* polar Pca2₁ phase of Hf$_{0.5}$Zr$_{0.5}$O$_2$ with 6.25 cat.% Mg and compensating vacancies on 3.12% of O sites, (001) film, in-plane biaxial strain +2%, a single quasi-random Hf$_{15}$Zr$_{15}$Mg$_2$O$_{62}$ configuration: r²SCAN+rVV10 (remark: not checked against measurements) computed VBM–CBM gap (counting any defect levels) 4.19 eV
* rutile TiO2 with 1 Al for Ti and 1 Ta for Ti in 8 formula units, lowest arrangement found, (001) film at -2% biaxial strain, space group Cm: HSE06 on r²SCAN+rVV10 geometries (remark: not checked against measurements) computed VBM–CBM gap 3.60 eV
* TiO$_2$ (anatase), epitaxial (101) film, -0.5% in-plane biaxial strain, C2/m symmetry: PBEsol (remark: not checked against measurements) computed VBM–CBM gap 2.14 eV
* polar orthorhombic (Pca21) ZrO$_2$ with 12.5% Ge on the cation sites, the dopants clustered on neighbouring sites, fully relaxed Zr$_{28}$Ge$_4$O$_{64}$ supercell: r²SCAN+rVV10 (remark: not checked against measurements) computed VBM–CBM gap (counting any defect levels) 4.19 eV
* (Ca, V)-codoped w-AlN with Ca on 8.33% and V on 4.17% of cation sites, σ = 0, Al$_{42}$Ca$_4$V$_2$N$_{48}$ SQS (one configuration), homogeneous P reversal, wurtzite → h-BN-like → inverted wurtzite: HSE06 on r²SCAN+rVV10 geometries computed VBM–CBM gap (at the transition state) 1.68 eV
* TiO$_2$:Sr (rutile, 1 Sr_Ti + 1 V_O in 16 f.u.), lowest in energy of the arrangements tried, relaxed to σ$_{ij}$ = 0, Cm space group: DD-PBE0 on r²SCAN+rVV10 geometries (remark: not checked against measurements; the rutile cell is partly reconstructed; the rutile cell can't hold a distortion that may lower it) computed VBM–CBM gap 3.36 eV
* tetragonal (P42/nmc) Hf$_{0.5}$Zr$_{0.5}$O$_2$:Dy with Dy at a cation-site fraction of 12.5% and compensating V_O at an O-site fraction of 3.12%, cell and ions relaxed to zero stress, single Hf$_{14}$Zr$_{14}$Dy$_4$O$_{62}$ SQS cell: LDA (remark: not checked against measurements; the tetragonal cell is distorted, and is tetragonal only on average; nearer to cubic than to tetragonal; 4f levels left out) computed VBM–CBM gap (counting any defect levels) 3.93 eV
* rutile TiO2 with 2 Al for Ti and 1 O vacancy in 8 formula units, lowest arrangement found, (100) film at -2% biaxial strain, space group P1: HSE06 on r²SCAN+rVV10 geometries (remark: not checked against measurements) computed VBM–CBM gap 3.83 eV
* polar Pca2₁ phase of HfO$_2$ with 3.12 cat.% Sr and compensating vacancies on 1.56% of O sites, ε = -3% (biaxial), (001) film, Hf$_{31}$SrO$_{63}$ SQS supercell, uniform P reversal along the tetragonal-mediated path: HSE06 on r²SCAN+rVV10 geometries computed VBM–CBM gap (at the transition state) 5.69 eV
* tetragonal (P42/nmc) HfO2 with Cd on 3.12% of the cation sites and compensating vacancies on 1.56% of the O sites, stress-free, one quasi-random Hf31CdO63 cell: HSE06 on r²SCAN+rVV10 geometries (remark: not checked against measurements) computed VBM–CBM gap (counting any defect levels) 5.27 eV
* (Li, Y)-codoped w-ZnO with Li on 16.7% and Y on 16.7% of cation sites, cell and ions relaxed to zero stress, single Zn$_{32}$Li$_8$Y$_8$O$_{48}$ SQS cell: HSE06 (remark: this method missed its lab check) computed VBM–CBM gap (counting any defect levels) 3.11 eV
* antipolar Pbca ZrO$_2$ co-doped with 3.12% La and 3.12% Y on the cation sublattice and charge-compensated by 1.56% vacancies on the O sublattice, cell and ions relaxed to zero stress, single Zr$_{30}$LaYO$_{63}$ SQS cell: HSE06 on r²SCAN+rVV10 geometries (remark: not checked against measurements) computed VBM–CBM gap (counting any defect levels) 5.05 eV
* polar orthorhombic HfO$_2$ (space group Pca2_1) with 12.5% of the cations replaced by Y and 12.5% by Ta, zero external stress, one special quasi-random Hf$_{24}$Y$_4$Ta$_4$O$_{64}$ cell, domain-wall-free switching with interchange of the spacer and polar layers: HSE06 on r²SCAN+rVV10 geometries (remark: another path to the same state is lower) computed VBM–CBM gap (at the transition state) 5.76 eV
* polar orthorhombic HfO$_2$ (space group 29) with a cation-site Ti fraction of 6.25%, (001) film, in-plane biaxial strain -3%, a single quasi-random Hf$_{30}$Ti$_2$O$_{64}$ configuration: r²SCAN+rVV10 (remark: not checked against measurements) computed VBM–CBM gap (counting any defect levels) 3.41 eV
* Ruddlesden-Popper Sr2TiO4, (001) film at 0% biaxial strain, space group I4/mmm: HSE06 on r²SCAN+rVV10 geometries (remark: not checked against measurements) computed VBM–CBM gap 3.55 eV
* polar orthorhombic (Pca21) HfO2 with Al on 6.25% of the cation sites and compensating vacancies on 1.56% of the O sites, (111) film at +2% biaxial strain, one quasi-random Hf30Al2O63 cell: r²SCAN+rVV10 (remark: not checked against measurements) computed VBM–CBM gap (counting any defect levels) 4.22 eV
* wurtzite Al$_{0.75}$Sc$_{0.25}$N in which Mg replaces 2.08% of the cations and O replaces 2.08% of the anions, cell and ions relaxed to zero stress, single Al$_{35}$Sc$_{12}$MgN$_{47}$O SQS cell: HSE06 (remark: this method missed its lab check) computed VBM–CBM gap (counting any defect levels) 4.71 eV
* ZrO$_2$ with the monoclinic P21/c structure, Mg acceptors on 3.12% of the cation sublattice, O-site vacancies (1.56%) providing charge compensation, -1% biaxial strain relative to the polar phase's (001) plane, lowest-energy orientation for this phase, one Zr$_{31}$MgO$_{63}$ SQS cell: r²SCAN+rVV10 (remark: not checked against measurements) computed VBM–CBM gap (counting any defect levels) 4.09 eV
* polar orthorhombic (Pca21) ZrO$_2$ with V on 12.5% of the cation sites and N on 6.25% of the anion sites, cell and ions relaxed to zero stress, single Zr$_{28}$V$_4$O$_{60}$N$_4$ SQS cell: HSE06 (remark: not checked against measurements; the polar phase is strongly distorted; a more distorted form of the stress-free polar phase is lower) computed VBM–CBM gap (counting any defect levels) 3.89 eV
* t-phase (P42/nmc) Hf$_{0.5}$Zr$_{0.5}$O$_2$ with Gd and Ce dopants on 6.25% and 3.12% of the cation sites and compensating vacancies on 1.56% of the O sublattice, cell and ions relaxed to zero stress, single Zr$_{15}$Hf$_{14}$Gd$_2$CeO$_{63}$ SQS cell: HSE06 on r²SCAN+rVV10 geometries (remark: not checked against measurements; 4f levels left out) computed VBM–CBM gap (counting any defect levels) 3.95 eV
* Lu-doped zinc-blende GaN (33.3% of cations replaced), cell and ions relaxed to zero stress, single Ga$_{32}$Lu$_{16}$N$_{48}$ SQS cell: LDA (remark: the same calculation in HSE06 missed its lab check) computed VBM–CBM gap (counting any defect levels) 2.12 eV
* rock salt Ga0.75Sc0.25N with Gd on 4.17% of the cation sites, stress-free, one quasi-random Ga34Sc12Gd2N48 cell: r²SCAN+rVV10 (remark: the same calculation in HSE06 missed its lab check; 4f levels left out) computed VBM–CBM gap (counting any defect levels) 1.71 eV
* rock salt AlN with Mg on 33.3% of the cation sites and Ta on 16.7% of the cation sites, stress-free, one quasi-random Al24Mg16Ta8N48 cell: HSE06 on r²SCAN+rVV10 geometries (remark: this method missed its lab check) computed VBM–CBM gap (counting any defect levels) 2.10 eV
* a (111) superlattice of perovskite SrTiO3 and CaTiO3, 1 and 3 cation planes in turn, stress-free, space group P21: HSE06 on r²SCAN+rVV10 geometries (remark: not checked against measurements) computed VBM–CBM gap 3.91 eV